Q: What does PBE give for ordered PbHf0.5Ti0.5O3 [P4mm]?
A: The static εr is 106.8.